First-principles data

* bare Rh(111), ordered monolayer of the alcohol C8H18O (R-OH → RO* + ½ H2, R = octyl): BEEF-vdW on rev-vdW-DF2 geometries (remark: this kind of calculation missed its lab check) surface density that minimises the energy per adsorbed molecule (4.02, 4.6 and 5.36 compared) 4.02 molecules/nm²
* bare (110)-oriented tantalum surface, ordered monolayer of the carboxylic acid C12H25NO2 (R-COOH → RCOO* + ½ H2, R = 11-aminoundecyl): r2SCAN+rVV10 on rev-vdW-DF2 geometries (remark: this kind of calculation missed its lab check; at one density or more, a carboxylate has bent over, and binds through its carbon too) surface density that minimises the energy per adsorbed molecule (3.72, 4.35 and 5.21 compared) 3.72 molecules/nm²